Calculated properties

Crystal & Symmetry & Case & Theory & Remark & Result \\
\hline
monoclinic hafnium oxide & - & niobium-for-hafnium substitution adjacent to an interstitial nitrogen atom ($\mathrm{Nb_{Hf}}$–$\mathrm{N_{i}}$), charge +1, spin 1/2, about C1 symmetry, nucleus: O with 4 Hf at 2.13 to 2.29 Å, 2.79 Å from the atom with the most spin & r²SCAN on HSE06 geometries & this charge is never the stable one & e²qQ/h for ¹⁷O -0.78 MHz; spin density integrated over the atom's Voronoi cell 0.013 electrons \\
beta-gallium oxide & C2/m & iron-for-gallium substitution adjacent to an interstitial lithium atom ($\mathrm{Fe_{Ga}}$–$\mathrm{Li_{i}}$), charge +1, spin 5/2, on the Ga site with 6 O at a mean 2.00 Å, about C1 symmetry, nucleus: O with 2 Ga at 1.83 to 1.96 Å and 1 Fe at 1.94 Å, 1.94 Å from the atom with the most spin & r²SCAN on HSE06 geometries & - & e²qQ/h for ¹⁷O 4.14 MHz; spin density integrated over the atom's Voronoi cell 0.167 electrons \\
alpha-alumina & - & gallium-for-aluminum substitution adjacent to an interstitial copper atom ($\mathrm{Ga_{Al}}$–$\mathrm{Cu_{i}}$), charge 0, spin 1/2, about C3 symmetry, nucleus: O with 3 Al at 1.80 to 1.90 Å and 1 Cu at 2.16 Å, 2.31 Å from the atom with the most spin, mean of 3 alike & r²SCAN on HSE06 geometries & this charge is never the stable one & e²qQ/h for ¹⁷O -1.95 MHz; spin density integrated over the atom's Voronoi cell 0.112 electrons \\
monoclinic ZrO2 & P21/c & Ca on Zr's site next to interstitial H, charge 0, spin 1/2, about C1 symmetry, nucleus: O with 1 H at 1.83 Å, 2 Zr at 2.02 to 2.09 Å and 1 Ca at 2.25 Å, 2.77 Å from the atom with the most spin & r²SCAN on HSE06 geometries & this charge is never the stable one & e²qQ/h for ¹⁷O 1.58 MHz; spin density integrated over the atom's Voronoi cell 0.021 electrons \\
ordered Hf$_{0.5}$Zr$_{0.5}$O$_2$ & Pc & strontium-for-hafnium substitution adjacent to an oxygen vacancy defect ($\mathrm{Sr_{Hf}}$–$\mathrm{Vac_{O}}$), polar orthorhombic phase, Hf and Zr in alternate (001) planes, charge +1, spin 1/2, on the O site with 2 Hf and 1 Zr at a mean 2.11 Å, about C1 symmetry, nucleus: O with 1 Hf at 2.11 Å, 2 Zr at 2.17 to 2.18 Å and 1 Sr at 2.72 Å, 2.67 Å from the atom with the most spin & DD-PBE0 on HSE06 geometries & this charge is never the stable one; the sign means little, as η is near 1 & e²qQ/h for ¹⁷O -1.64 MHz \\
magnesium oxide (MgO) & Fm$\bar{3}$m & scandium-for-magnesium substitution adjacent to a titanium-for-magnesium substitution ($\mathrm{Sc_{Mg}}$–$\mathrm{Ti_{Mg}}$), charge 0, spin 3/2, about C2v symmetry, nucleus: O with 5 Mg at 2.09 to 2.14 Å and 1 Sc at 2.13 Å, 3.55 Å from the atom with the most spin, mean of 2 alike & r²SCAN on HSE06 geometries & - & e²qQ/h for ¹⁷O 0.54 MHz; spin density integrated over the atom's Voronoi cell 0.018 electrons \\
B4 zinc oxide & - & lithium-for-zinc substitution adjacent to a sodium-for-zinc substitution ($\mathrm{Li_{Zn}}$–$\mathrm{Na_{Zn}}$), charge -1, spin 1/2, about C1 symmetry, nucleus: O with 4 Zn at 1.95 to 1.99 Å, 3.0 Å from the atom with the most spin & r²SCAN on HSE06 geometries & - & e²qQ/h for ¹⁷O -0.60 MHz; spin density integrated over the atom's Voronoi cell 0.036 electrons \\
hafnon (hafnium silicate) & - & fluorine-for-oxygen substitution adjacent to a nitrogen-for-oxygen substitution ($\mathrm{F_{O}}$–$\mathrm{N_{O}}$), charge +1, spin 1/2, about Cs symmetry, nucleus: O with 1 Si at 1.63 Å and 2 Hf at 2.11 to 2.29 Å, 2.76 Å from the atom with the most spin, mean of 2 alike & PBEsol on HSE06 geometries & the sign means little, as η is near 1 & e²qQ/h for ¹⁷O -2.43 MHz \\
cubic yttrium oxide & - & aluminum-for-yttrium substitution adjacent to a hafnium-for-yttrium substitution ($\mathrm{Al_{Y}}$–$\mathrm{Hf_{Y}}$), charge 0, spin 1/2, on the Y site with 6 O at a mean 2.28 Å and the Y site with 6 O at a mean 2.28 Å, about C1 symmetry, nucleus: O with 4 Y at 2.23 to 2.31 Å, 4.09 Å from the atom with the most spin & DD-PBE0 on HSE06 geometries & the sign means little, as η is near 1 & e²qQ/h for ¹⁷O -0.91 MHz \\
zircon (ZrSiO$_4$) & - & lanthanum-for-zirconium substitution adjacent to a lanthanum-for-zirconium substitution ($\mathrm{La_{Zr}}$–$\mathrm{La_{Zr}}$), charge +2, spin 2, about C2 symmetry, nucleus: O with 1 Si at 1.66 Å, 1 Zr at 2.15 Å and 1 La at 2.73 Å, 5.14 Å from the atom with the most spin, mean of 2 alike & r²SCAN on HSE06 geometries & the defect's images may have set the spin's place & e²qQ/h for ¹⁷O -6.66 MHz; spin density integrated over the atom's Voronoi cell 0.436 electrons \\
rutile titanium dioxide & P4$_2$/mnm & chromium-for-titanium substitution ($\mathrm{Cr_{Ti}}$), charge +1, spin 1/2, about C1 symmetry, nucleus: O with 1 Cr at 1.62 Å and 2 Ti at 2.22 Å, 1.62 Å from the atom with the most spin & r²SCAN on HSE06 geometries & - & e²qQ/h for ¹⁷O -1.12 MHz; spin density integrated over the atom's Voronoi cell -0.106 electrons \\